compound & case & functional & remark & result \\
\hline
Pca2₁ HfO2 with 6.25% Gd on cation sites, compensated by vacancies on 1.56% of O sites & (001) film at +1% biaxial strain, one quasi-random Hf30Gd2O63 cell & r²SCAN+rVV10 & - & mean Born effective charge of Gd 4.01 e; mean Born effective charge of Hf 5.17 e; mean Born effective charge of O -2.59 e \\
P42/nmc-phase Hf0.5Zr0.5O2 whose cation sites are 6.25% Gd and whose O sites are 1.56% vacant, the vacancies compensating the dopant & clamped to the polar phase's (001) plane at -1% biaxial strain, in its own lowest orientation, one quasi-random Hf15Zr15Gd2O63 cell & r²SCAN+rVV10 & the tetragonal cell is distorted, and is tetragonal only on average & mean Born effective charge of Gd 4.03 e; mean Born effective charge of Hf 5.20 e; mean Born effective charge of Zr 5.36 e; mean Born effective charge of O -2.64 e \\
P42/nmc-phase ZrO2 whose cation sites are 6.25% Gd and whose O sites are 1.56% vacant, the vacancies compensating the dopant & clamped to the polar phase's (111) plane at -1% biaxial strain, in its own lowest orientation, one quasi-random Zr30Gd2O63 cell & r²SCAN+rVV10 & - & mean Born effective charge of Gd 4.07 e; mean Born effective charge of Zr 5.43 e; mean Born effective charge of O -2.72 e \\